Computed values

At the RPBE level, diffusion of the pair of substitutional Cl and a vacancy on Cu sites along the Σ5 (310)[001] symmetric tilt grain boundary in θ-CuAl2 (remark: not checked against measurements; a path might leave an antisite behind; the defect's lowest form includes an antisite, and might come apart; a lower path may exist) shows a migration barrier along the easiest direction, referenced to bulk of 0.21 eV and a migration barrier in the easiest direction minus the bulk's, plus the segregation energy of -0.59 eV.

According to rev-vdW-DF2, subsurface hydrogen occupying an interstitial position in Ti(0001) (1.9 hydrogen atoms per nm², in the most stable of the sites lying up to 2.15 Å under the surface) (remark: magnetic, but relaxed without spin) has a Δr_max (host atoms) of 0.08 angstrom and a host deformation energy of 0.06 eV.

At the HISS level, an interfacial N dangling bond backed by two Al and one Ga, with H added, in Si3N4 on the polar faces of Al0.25Ga0.75N (depth 1.0 Å in the Al0.25Ga0.75N, N-polar (000-1) face against Si3N4, interface 2) (remark: one site in one model; a lower structure may be missing; not checked against measurements) shows a passivation energy referenced to molecular H2 (negative = exothermic, EF at mid-gap of Al0.25Ga0.75N) of -2.20 eV.

At the HSE06 level, Mo(i) in α-alumina (charge +1, spin 1/2, about Ci symmetry, nucleus: Al with 6 O at 1.80 to 2.17 Å and 1 Mo at 2.26 Å, 2.26 Å from the atom with the most spin, mean of 2 alike) shows an aluminum-27 nuclear quadrupole coupling eQV_zz/h of -10.5 MHz, an electric field gradient asymmetry parameter of 0.07, a spin density integrated over the atom's Voronoi cell of 0.003 electrons, a site-projected net spin of s character (PAW sphere) of -0.003 electrons, a p contribution to the site's PAW-sphere spin magnetisation of -0.002 electrons and a d-orbital spin population in the atom's PAW sphere of 0.001 electrons.

According to r2SCAN+rVV10//rev-vdW-DF2, Al(CH3)3(a) → Al(CH3)2(a) + CH3(a) on chlorine-precovered molybdenum (321) at 7.2 Cl nm⁻² (A = 1.11 nm²) (remark: the same calculation in rev-vdW-DF2 missed its lab check on clean surfaces' barriers; an adsorbed state may be short-lived; the layer rearranges into a higher form than its reference, and a lower one may exist) has a forward activation barrier from the adsorbed reactant of 0.15 eV.

According to r2SCAN+rVV10, the etch step (*Ge)2(*GeH)GeBr + HCl(g) → (*Ge)2GeBrCl + *GeH2 (HCl breaking the Ge-Ge dimer bond) on Ge(100)-(2×1):H with one H per dimer atom (in-plane cell area of 1.28 nm²) (remark: its k-points omit Γ, so the gap may be too wide) has an energy of the highest occupied state of the initial slab, referenced to vacuum of -5.21 eV and an energy of the lowest unoccupied state of the initial slab, referenced to vacuum of -3.82 eV.

According to rev-vdW-DF2 on r2SCAN+rVV10 geometries, the reaction Ge-S + H2S → Ge-SH + H-S of one molecule with one Ge-S bond in vitreous GeS2 (one site picked for a low-lying product, d(Ge–S) = 2.42 Å, ∠Ge–S–Ge = 89°, attacked Ge bound to 2 S, leaving S to 2 Ge) (remark: the same calculation in r2SCAN+rVV10 missed its lab check on reaction energies; a learned potential made the glass; other bonds change too; the search may have missed a lower form) has a net reaction energy E_rxn (reference: molecule in vacuum and empty glass matrix, negative values favorable) of -0.01 eV.

At the G₀W₀@r2SCAN + r2SCAN+rVV10 relaxation energies level, Sb on Cd's site in zinc-blende CdTe [F-43m] (remark: a charge may not be stable; spin-orbit coupling matters here, and is left out; not converged with the cell's size; not checked against measurements) shows a (2+/+) level relative to the valence band maximum of 0.09 eV.

According to G₀W₀@r2SCAN + r2SCAN relaxation energies, As(Zn) in cubic ordered ZnSe0.25S0.75 [P-43m] (alloy with an ordered atomic arrangement) (remark: a charge may not be stable; the host's gap may be too narrow; not converged with the cell's size; not checked against measurements) has a (2+/+) level relative to the valence band maximum of 0.38 eV.

According to r2SCAN with semicore states, an O atom (bonded to 2 Ga and 1 Zn at 1.83 to 2.07 Å) in amorphous mixed oxide of indium, gallium and zinc in the atomic proportions 1:4:1 (pristine, quenched model 3) (remark: such values missed their lab check; a learned potential made the glass) has a ¹⁷O QCC (C_Q) of 5.94 MHz.

According to HSE06, the Si(C)–Ti(Si) complex in 4H-silicon carbide [P63mc] (4H polytype, charge -1, spin 1/2, on the quasi-cubic site of C and the quasi-cubic site of Si, about Cs symmetry, nucleus: Ti with 4 C at 1.98 to 2.36 Å and 3 Si at 2.35 to 2.64 Å, part of the defect and with the most spin) (remark: transition-metal guests' couplings missed their lab check; much of the isotropic part may be the PAW potential's error; the orbital term is left out, and may be large) has an isotropic HFCC of titanium-47 of 22.1 MHz.

At the harmonic transition-state theory on rev-vdW-DF2 level, SiH2I2* → SiHI2* + H* on Co/Si-terminated CoSi(100) with 4.3 preadsorbed PF3 per nm² (A = 1.17 nm²) (remark: this method missed its lab check on clean surfaces' barriers) shows a log10 kf(200 °C) in s⁻¹ of 9.4, a log10 kf(300 °C) in s⁻¹ of 10.0, a log10 kf(400 °C) in s⁻¹ of 10.4, a log10 of the reverse rate constant in s⁻¹ at 300 °C, per site at unit coverages of 9.6 and a log10 of the probability of reaction per impinging gas molecule at 300 °C, provided the layer does not block it of -0.1.

At the harmonic transition-state theory on optB88-vdW//rev-vdW-DF2 level, surface Al(CH3)3 splitting into Al(CH3)2 and CH3, all adsorbed, on Al/Ir-terminated IrAl(110) precovered with 2.9 PF3 per nm² (A = 1.02 nm²) (remark: the same calculation in rev-vdW-DF2 missed its lab check on clean surfaces' barriers; a bond is so stretched that an adsorbate may be little more than its pieces; an adsorbed state may be short-lived; no saddle, as the path falls straight to the products) shows a log10 kf(200 °C) in s⁻¹ of 12.9, a log10 kf(300 °C) in s⁻¹ of 13.0 and a log10 kf(400 °C) in s⁻¹ of 13.1.

At the LAK on r2SCAN geometries level, an In atom (bonded to 5 O at 2.07 to 2.23 Å) in amorphous-phase In2O3 (pristine, quenched model 6) (remark: such values missed their lab check, which had only other elements; a learned potential made the glass; the sign means little, as η is near 1) shows a ¹¹⁵In quadrupolar coupling constant C_Q of 228 MHz.

At the HSE06 level, Zr_Al near the a-ZrO2/a-Al2O3 interface (d = 1.0 Å from interface 1 into a-Al2O3, local coordination 5 × O) (remark: one site in one model; shallow levels aren't counted) shows an equilibrium trap charge state with EF at Ev of a-ZrO2 of 1 e and a stable defect charge for the Fermi level at the bottom of the conduction band of amorphous ZrO2 of -1 e.

At the DD-RSH-CAM level, Pd(Hf) in ordered Hf0.5Zr0.5O2 [P21] (alloy with an ordered atomic arrangement) shows a 300 K emission peak width (FWHM) for capture of a CBM electron by the -1 charge state of 0.84 eV.